Computed values

[rev-vdW-DF2] TaMoS2Se2, nanosheet: mean density of states in a window of roughly ±0.2 eV centred on EF = 0.570 states/eV per atom
[DFT (r2SCAN)] VPdN2 [I-42d, tetragonal]: ρ = 6.465 g/cm³, average nearest-neighbour interatomic distance = 1.911 Å, length of lattice vector a = 4.656 Å, lattice constant c = 8.788 Å, average distance from the V site to its 4 nearest neighbors = 1.831 Å
[hybrid DFT (HSE06)] MgTaPt6 [P4/mmm, tetragonal]: calculated bandgap = 0.00 eV
[DFT (r2SCAN)] MnFe3Ni12 [P4/mmm, tetragonal]: elastic tensor component C13 = 162.9 GPa, elastic tensor component C33 = 300.6 GPa, elastic tensor component C44 = 151.9 GPa, max. atomic spin moment ms = 3.660 Bohr magnetons, ν (Hill average) = 0.275, longitudinal wave speed cL in a polycrystal = 6.327 km s⁻¹
[r²SCAN+D3(BJ)] C16H8F6O6S2 [P-1], at 3 GPa (remark: doubtful: the cell isn't fully relaxed): calculated bandgap = 1.76 eV
[DFT (r2SCAN)] SrAg2GeSi [I4mm]: heat of formation = -0.34 eV atom⁻¹
[BEEF-vdW] LaAgPb2Al [I-4m2, tetragonal]: mean density of states in a window of roughly ±0.2 eV centred on EF = 0.430 states/eV per atom
[GW (G₀W₀@r²SCAN)] Ge2SiN4 [I-42d], +2% uniaxial strain along [001]: calculated bandgap = 4.54 eV
[PET-OMat-S (machine-learned potential)] CoLi7 [Fm-3m] (remark: not the ground state): wavenumber of the lowest-lying optical phonon at the Brillouin zone centre (negative if imaginary) = 92.60 cm⁻¹
[DFT-PBEsol] AuIn2 [Pnma, orthorhombic], -2% biaxial strain in the (010) plane (remark: doubtful): E_strain = 4.986 meV atom⁻¹
[MN12-L] AlN [Fm-3m, cubic], +1.5% uniaxial strain along [001], other dimensions held (remark: doubtful: the result may have an error that comes from the set-up or the analysis): CBM effective mass = 0.38 m₀
[WC] MnZn [P4/mmm, tetragonal], spins up-up-down: mean density of states in a window of roughly ±0.4 eV centred on EF = 1.009 states/eV per atom, degree of spin polarisation around EF = -18.90 %, max. atomic spin moment ms = 2.927 Bohr magnetons, relative total energy (ferromagnetic start = 0) = 114.2 meV per Mn atom; vs measured: Mn0.50Zn0.50 (alloy, β1, CsCl type, Pm-3m): ordered moment 3.4 μB (for Mn, canted, total Mn moment, neutron diffraction)
[DFT (LDA)] Ni2Cu3Ag3Al2 [Pm, monoclinic]: net spin moment = 0.01 Bohr magnetons per atom
[DFT-PBEsol] V11Ni [Immm]: wavenumber of the lowest-lying optical phonon at the Brillouin zone centre (negative if imaginary) = 152.6 cm⁻¹
[DFT-PBEsol] ordered Sn0.5Ge0.5Se [P4/mmm, tetragonal]: volume per atom = 23.9 Å³/atom
[MACE-MPA-0 (machine-learned potential)] NbMoPt6 [P4/mmm, tetragonal]: volume per atom = 15.9 Å³/atom